Computed values

Boltzmann equation in PET-MAD, on a structure that the potential relaxed and DFT didn't run on InSbSi2Te6 in P312, no. 149, temperature: 300 finished: mean lattice thermal conductivity at 300 K by the Boltzmann equation in a learned potential = 2.05 W/(m K), lattice thermal conductivity in its best direction at 300 K by the Boltzmann equation in a learned potential = 2.74 W/(m K), lattice thermal conductivity in its worst direction at 300 K by the Boltzmann equation in a learned potential = 0.67 W/(m K), ratio of the best direction's lattice thermal conductivity to the worst's at 300 K by the Boltzmann equation in a learned potential = 4.09, mean lattice thermal conductivity with one isotope of each element at 300 K by the Boltzmann equation in a learned potential = 2.06 W/(m K), mean width of the phonons, as a share of their frequency, at 300 K by the Boltzmann equation in a learned potential = 2.06 %
Boltzmann equation in PET-MAD, on a structure that the potential relaxed and DFT didn't run on Ca6HfO8 (calcium hafnium oxide) in Fm-3m, no. 225, temperature: 300 finished: mean lattice thermal conductivity at 300 K by the Boltzmann equation in a learned potential = 7.64 W/(m K), lattice thermal conductivity in its best direction at 300 K by the Boltzmann equation in a learned potential = 7.64 W/(m K), lattice thermal conductivity in its worst direction at 300 K by the Boltzmann equation in a learned potential = 7.64 W/(m K), ratio of the best direction's lattice thermal conductivity to the worst's at 300 K by the Boltzmann equation in a learned potential = 1.00, mean lattice thermal conductivity with one isotope of each element at 300 K by the Boltzmann equation in a learned potential = 7.71 W/(m K), mean width of the phonons, as a share of their frequency, at 300 K by the Boltzmann equation in a learned potential = 1.83 %
Boltzmann equation in PET-MAD, on a structure that the potential relaxed and DFT didn't run on In2SnTe (indium tin telluride) in I-42d, no. 122, temperature: 300 finished: mean lattice thermal conductivity at 300 K by the Boltzmann equation in a learned potential = 5.48 W/(m K), lattice thermal conductivity in its best direction at 300 K by the Boltzmann equation in a learned potential = 5.53 W/(m K), lattice thermal conductivity in its worst direction at 300 K by the Boltzmann equation in a learned potential = 5.37 W/(m K), ratio of the best direction's lattice thermal conductivity to the worst's at 300 K by the Boltzmann equation in a learned potential = 1.03, mean lattice thermal conductivity with one isotope of each element at 300 K by the Boltzmann equation in a learned potential = 5.53 W/(m K), mean width of the phonons, as a share of their frequency, at 300 K by the Boltzmann equation in a learned potential = 1.38 %
Boltzmann equation in PET-MAD, on a structure that the potential relaxed and DFT didn't run on CuIn2AsTe2 in I-4m2, no. 119, temperature: 300 (remark: without scattering by electrons) finished: mean lattice thermal conductivity at 300 K by the Boltzmann equation in a learned potential = 9.04 W/(m K), lattice thermal conductivity in its best direction at 300 K by the Boltzmann equation in a learned potential = 9.70 W/(m K), lattice thermal conductivity in its worst direction at 300 K by the Boltzmann equation in a learned potential = 7.74 W/(m K), ratio of the best direction's lattice thermal conductivity to the worst's at 300 K by the Boltzmann equation in a learned potential = 1.25, mean lattice thermal conductivity with one isotope of each element at 300 K by the Boltzmann equation in a learned potential = 9.14 W/(m K), lattice thermal conductivity along a at 300 K by the Boltzmann equation in a learned potential = 9.70 W/(m K)
Boltzmann equation in PET-MAD, on a structure that the potential relaxed and DFT didn't run on Ba3PdAs2 (barium palladium arsenide) in Pnma, no. 62, temperature: 300 finished: mean lattice thermal conductivity at 300 K by the Boltzmann equation in a learned potential = 0.59 W/(m K), lattice thermal conductivity in its best direction at 300 K by the Boltzmann equation in a learned potential = 0.69 W/(m K), lattice thermal conductivity in its worst direction at 300 K by the Boltzmann equation in a learned potential = 0.53 W/(m K), ratio of the best direction's lattice thermal conductivity to the worst's at 300 K by the Boltzmann equation in a learned potential = 1.29, mean lattice thermal conductivity with one isotope of each element at 300 K by the Boltzmann equation in a learned potential = 0.59 W/(m K), mean width of the phonons, as a share of their frequency, at 300 K by the Boltzmann equation in a learned potential = 7.73 %
Boltzmann equation in PET-MAD, on a structure that the potential relaxed and DFT didn't run on Chevrel-phase Mo3Te4, temperature: 300 (remark: without scattering by electrons; metallic, and in good metals electrons carry most of the heat; the lattice part leaves out scattering by electrons, so may be too high) finished: mean lattice thermal conductivity at 300 K by the Boltzmann equation in a learned potential = 3.00 W/(m K), lattice thermal conductivity in its best direction at 300 K by the Boltzmann equation in a learned potential = 3.35 W/(m K), lattice thermal conductivity in its worst direction at 300 K by the Boltzmann equation in a learned potential = 2.82 W/(m K), ratio of the best direction's lattice thermal conductivity to the worst's at 300 K by the Boltzmann equation in a learned potential = 1.19, mean lattice thermal conductivity with one isotope of each element at 300 K by the Boltzmann equation in a learned potential = 3.01 W/(m K), lattice thermal conductivity along a at 300 K by the Boltzmann equation in a learned potential = 2.82 W/(m K)